Computed values

## TlLaGeSe4 (Pbca), La_Tl defect
r2SCAN+rVV10 with HSE06 band edges results
remark: further charges may be stable
E(0/2+) - E_VBM: 1.27 eV
E_CBM - E(0/2+): 0.72 eV

## ZrSiO4 (I41/amd), Al on Si's site next to N on O's site
HSE06 results
remark: Al_Si–N_O(+6) has rearranged away from the named sites; Al_Si–N_O(+6) may not be converged; Al_Si–N_O(+4) has rearranged away from the named sites
E(4+/6+) - E_VBM: 0.95 eV
E_CBM - E(4+/6+): 5.51 eV